Q: What does optB88-vdW//r2SCAN+rVV10 give for the reaction Ru(EtCp)(dmpd) → C14H19Ru* + H* (by C-H scission, with the H going to the surface's N; Ru(EtCp)(dmpd) = (2,4-dimethylpentadienyl)(ethylcyclopentadienyl)ruthenium) on TiN (100), bare (simulation cell cross-section 1.16 nm²) (remark: not checked against measurements)?
A: The reaction energy from the separated reactants to the adsorbed products is -0.34 eV.

Task: estimate the rev-vdW-DF2//r2SCAN+rVV10 result for the reaction H* + H* → H2(g) (recombinative desorption) at neighbouring atoms of two dimers in one row (Si-H and Ge-H) on Si(001)-(2×1):H (periodic surface cell, 2.36 nm²) (remark: not checked against measurements).
Answer: reaction energy including product desorption 1.89 eV, ΔE(ads. products), pre-desorption reaction energy 1.78 eV and desorption energy of the gaseous product 0.10 eV

Task: estimate the HSE06-D3(BJ)//r2SCAN+rVV10 result for the etch step (*Si)SiF3 + F(g) → *Si• + SiF4(g) (F• breaking the last Si-Si back bond; once the site has reacted with 2 HF) on Si(110) whose top-layer Si atoms each carry one H (1.25 nm^2 surface supercell) (remark: not checked against measurements).
Answer: energy of reaction between the separated reactants and the separated products -5.03 eV, energy of the adsorbed products relative to the separated reactants, before desorption -5.30 eV and product desorption energy 0.27 eV

Task: estimate the r2SCAN+rVV10 result for the reaction [C2H5O]* + Hf(NMe2)4 → NMe2* + [C2H5O]Hf(NMe2)3 (Hf(NMe2)4 = tetrakis(dimethylamido)hafnium) at a full inhibitor layer of ethanol (bound by EtOH → C2H5O* + ½ H2; 4.7 per nm²), less one molecule per cell, on bare Cu(111) surface (simulation cell cross-section 1.48 nm²) (remark: not checked against measurements).
Answer: E(separated products) − E(separated reactants) -0.23 eV

Q: What does optB88-vdW//rev-vdW-DF2 give for the reaction Si(CH3)3* → Si(CH3)2* + CH3* on Ru(0001) (remark: not checked against measurements)?
A: The reaction energy relative to isolated adsorbed species, without coadsorbate interactions is -0.43 eV.

Task: estimate the r2SCAN+rVV10 result for the reaction Mo(CO)6 → Mo(CO)5* + CO on β-Si₃N₄(0001) with Cl and NH coverages of 6.0 and 6.0 nm⁻² (simulation cell cross-section 1.50 nm²) (remark: not checked against measurements).
Answer: reaction energy from the separated reactants to the adsorbed products 0.86 eV, E(separated products) − E(separated reactants) 0.99 eV and desorption energy of the gaseous by-product 0.13 eV

Q: What does r2SCAN+rVV10 give for the reaction HfCp(NMe2)3 → C11H22HfN3* + H* (by C-H scission; HfCp(NMe2)3 = (cyclopentadienyl)tris(dimethylamido)hafnium) at a full inhibitor layer of isopropanol (bound by iPrOH → C3H7O* + ½ H2; 4.0 per nm²), less one molecule per cell, on bare W(110) (1.48 nm² cell) (remark: not checked against measurements; a structure isn't fully relaxed)?
A: The reaction energy from the separated reactants to the adsorbed products is -0.38 eV.

Q: What does optB88-vdW//rev-vdW-DF2 give for the reaction IrF* → Ir* + F* on Ir(211) precovered with 11.0 O per nm² (1.09 nm² cell) (remark: this method puts whole depositions too far uphill; the layer rearranges into a higher form than its reference, and a lower one may exist; an adsorbed state may be short-lived; the search may have missed a lower arrangement of the layer)?
A: The reaction energy relative to isolated adsorbed species, without coadsorbate interactions is 0.16 eV.

Q: What does HSE06-D3(BJ)//r2SCAN+rVV10 give for the reaction HfCpCl3 → Hf(C5H5)Cl2* + Cl* (HfCpCl3 = trichloro(cyclopentadienyl)hafnium) on amorphous TiO₂ with 4.1 OH/nm² (simulation cell cross-section 1.46 nm²) (remark: not checked against measurements; one patch of a glass that a learned potential made; the product is barely a minimum)?
A: The reaction energy from the separated reactants to the adsorbed products is -1.70 eV.

Task: estimate the r2SCAN on r2SCAN+rVV10 geometries result for the reaction Hf-N + NH3 → Hf-NH2 + H-N of one molecule with one Hf-N bond in amorphous Hf2Si2O5N2 (at one 2.38 Å bond picked as typical, with the attacked Hf bonded to 4 O and 2 N, and the leaving N to 2 Si and 2 Hf at angles of 94°, 96° and 141° to the bond) (remark: the same calculation in r2SCAN+rVV10 missed its lab check on reaction energies; a learned potential made the glass; other bonds change too; the search is unsure in glasses with a metal).
Answer: ΔE_r with respect to the isolated gas molecule and the empty glass host (exothermic if < 0) 0.97 eV

Task: estimate the optB88-vdW//r2SCAN+rVV10 result for the reaction MoOCl4 → MoOCl2* + Cl* + Cl* (in which further bonds part too, opening one of the surface's Si-O bonds) on dehydrated surface of amorphous SiO₂ bearing strained, exposed Si centers and 1.4 free OH groups per square nanometer (simulation cell cross-section 1.45 nm²) (remark: not checked against measurements; one patch of a glass that a learned potential made; other bonds change too; the slab has a lower form).
Answer: reaction energy from the separated reactants to the adsorbed products -3.58 eV

Q: What does RPBE//rev-vdW-DF2 give for the reaction CH3N(CH)CHCN(CH3)CH3* → CH3N(CH)CHCN(CH2)CH3* + H* on Co(0001) (remark: not checked against measurements)?
A: The reaction energy relative to isolated adsorbed species, without coadsorbate interactions is 0.15 eV.

Q: What does rev-vdW-DF2 give for the surface reaction Ta(NH₃)Br(a) → Ta(NH₃)(a) + Br(a) on the N termination of ε-TaN(101̄1) (remark: this method puts whole depositions too far uphill)?
A: The reaction energy relative to isolated adsorbed species, without coadsorbate interactions is 0.04 eV.

Task: estimate the optB88-vdW//rev-vdW-DF2 result for the surface reaction AlH(CH₃)₂F* → AlH(CH₃)₂* + F* on the Al-terminated γ-TiAl(110) surface (remark: this method puts whole depositions too far uphill).
Answer: reaction energy relative to isolated adsorbed species, without coadsorbate interactions 0.45 eV

Q: What does r2SCAN+rVV10//rev-vdW-DF2 give for the reaction CH3CH2CH* → CH3CH2C* + H* on Si-terminated hexagonal MoSi2(10-11) (remark: not checked against measurements)?
A: The reaction energy relative to isolated adsorbed species, without coadsorbate interactions is 0.15 eV.

Q: What does optB88-vdW//rev-vdW-DF2 give for CH₃CHO_ad → CH₃CO_ad + H_ad on IrSi (011) (Si-terminated, axes b < a < c) (remark: not checked against measurements)?
A: The reaction energy relative to isolated adsorbed species, without coadsorbate interactions is -0.02 eV.